Task: estimate the DFT-r2SCAN result for N on O's site near the interface of SiO2 on the polar faces of GaN (5.8 Å into the amorphous SiO2 from interface 1, the Ga face, (0001), of GaN against SiO2, at a site bonded to 2 Si) (remark: one site in one model; the same calculation in HSE06 missed its lab check).
Answer: 0/-1 CTL relative to the GaN VBM 2.10 eV

Q: What does r2SCAN+rVV10 give for an anatase TiO₂ supercell of 16 formula units with 1 Ti replaced by Dy and 1 H added interstitially (lowest-energy configuration found, zero stress, space group Pm, axes of the ideal anatase cell with a ≤ b) (remark: not checked against measurements; functionals disagree on whether it's polar; includes local shifts around the defects)?
A: The average Ti polar off-centering along a is 0.000 Å, the polar displacement parallel to b averaged over titanium sites is 0.006 Å, the c component of the average Ti polar displacement is 0.005 Å and the ionic polarization P_ion (nominal charges) is 0.3 μC/cm².

Task: estimate the r2SCAN+rVV10 result for a zero-bias MIM junction of FE Hf₀.₅Zr₀.₅O₂(001) (Pca2_1) with Ru(0001) on both sides (8 cation planes thick, ordered alloy, hcp Ru strained to fit the film, abrupt single-domain model, polarization counted from cubic fluorite, polarized from bottom to top, with one O vacancy in the outermost layer at the top interface, one per 79 Å², neutral cell) (remark: not checked against measurements; the electrode is strained by up to 5.9%).
Answer: uncorrected vacancy formation energy referenced to O₂ at 0 K 4.18 eV, electrons transferred from defect to bottom-electrode atoms (Bader) 0.03 and defect-induced change in total Bader electron population of the top electrode's host atoms 0.79

Task: estimate the r2SCAN+rVV10 result for diamond(100)-(2×1), with one H on each dimer atom, after adsorbing 4.0 HF per nm² (1.01 nm² cell) (remark: a rebuilt layer, which a real surface needn't reach).
Answer: average Bader charge on added F atoms coordinated to 1 H -0.77 e and mean bonded F-H interatomic distance, added F attached to 1 H 0.951 Å

Task: estimate the harmonic transition-state theory on RPBE//rev-vdW-DF2 result for the reaction Ti(N(CH3)2)3(Cp)* + H* → Ti(N(CH3)2)3* + CpH* on N/Ti-terminated TiN(100) (remark: the path may rise further; a lower path, on which other bonds change too, may exist; only an estimate, as no saddle converged).
Answer: 200 °C forward rate constant per site at unit coverages, log10(k/s⁻¹) 8.3, 300 °C forward rate constant per site at unit coverages, log10(k/s⁻¹) 9.8 and 400 °C forward rate constant per site at unit coverages, log10(k/s⁻¹) 10.9

Task: estimate the LAK on r2SCAN geometries result for an In atom (bonded to 5 O; to 6 O without the defect; 2.30 Å from the defect) at an O vacancy (charge +2; the missing O was bonded to 4 In; nearest metals In at 2.3 Å, In at 2.4 Å, In at 2.4 Å, Zn at 2.8 Å and In at 3.3 Å) in a-InGaZnO (In:Ga:Zn = 1:1:2) (remark: such values missed their lab check, which had only other elements; a learned potential made the glass; includes a lasting rearrangement of the glass).
Answer: quadrupole coupling constant C_Q of ¹¹⁵In -170 MHz

Task: estimate the DD-PBE0 on HSE06 geometries result for Mg-site Na adjacent to Mg-site Ti in magnesium oxide (Fm3̄m) (charge 0, spin 1/2, about Cs symmetry, nucleus: Ti with 6 O at 1.98 to 2.12 Å, part of the defect and with the most spin) (remark: transition-metal guests' couplings missed their lab check; much of the isotropic part may be the PAW potential's error; the orbital term is left out, and may be large).
Answer: isotropic HFCC of titanium-47 44.9 MHz

Task: estimate the r2SCAN+rVV10 result for an isolated slab with 5 metal-atom layers built from bulk P42/nmc Hf₀.₅Zr₀.₅O₂ in the (101) orientation (4 H₂O adsorbed on each side of the slab per 45 Å² cell, Hf and Zr on alternating planes, indexed to a 3.6 × 3.6 × 5.2 Å bulk cell) (remark: this method missed its lab check; the bare film is only metastable; it may have no barrier to the lower form; only metastable).
Answer: E_ads per H₂O on the clean slab (negative if exothermic) -1.264 eV